Task: estimate the r2SCAN result for NaDyPb2 [I4/mmm].
Answer: ρ_calc 8.73 g/cm3 and electronic DOS g(EF) 0.507 per eV per atom